NiSi in #62, antimony diffusion by exchange with a vacancy, on Si's site, paired with a vacancy of Si, axes b < a < c
functional: r²SCAN
QB(Sb, TS) from Bader charge analysis: 0.38 e
magnetic moment of Sb at the transition state: 0 μB
relaxation volume ΔV_rel at the transition state: 9.4 Å^3
d_min(Sb-Ni) at the TS: 2.40 Å
d_min(Sb-Si) at the TS: 2.73 Å